Q: What does r²SCAN+rVV10 give for a C atom (in C9H17N2O3Zr; bonded to H, 2 C and Zr; one of 5 alike) of the adsorbed product of the step O-Zr(C5H5)(NMe2)2* + O3 → O-Zr(C5H5)(NMe2)(NMeCH2-OOOH)* (earlier: ZrCp(NMe2)3 binds at O-H and loses NMe2 as HNMe2) on α-cristobalite SiO2(101) with 4.9 single silanols per nm² (coverage 0.61 per nm²) (remark: the product may have lower forms)?
A: The C-C bond length (min) is 1.41 angstrom, the length of the longest carbon–carbon bond is 1.42 angstrom and the height above the topmost non-hydrogen atom of the adsorbate-free surface is 2.7 angstrom.

Task: estimate the r²SCAN+rVV10 result for a C atom (bonded to 2 C and N) of intact adsorbed aniline on bare β-Si3N4(10-10) (coverage 0.76 per nm²) (remark: at best metastable, as a reacted form is lower; a bond of the surface opens).
Answer: C-C bond length (min) 1.38 angstrom, length of the longest carbon–carbon bond 1.40 angstrom, C–N bond length 1.46 angstrom and height above the topmost non-hydrogen atom of the adsorbate-free surface 2.5 angstrom